Computed values

At the HSE06 ΔSCF on r²SCAN geometries level, Na on Sn's site next to a vacancy of O in alpha-SnO (space group P4/nmm) (charge +1, atom: Na with 3 O at 2.27 to 2.31 Å, part of the defect) (remark: such values missed their lab check, which had only other elements) shows a core-level Na 1s binding-energy shift (relative to Na on Sn's site at charge -1) of 0.80 eV.